{"compound": "NbW3Se8", "space_group": "P-6m2", "method": "optB88-vdW", "electronic density of states near the Fermi level (within about 0.4 eV) [states/eV per atom]": 0.236}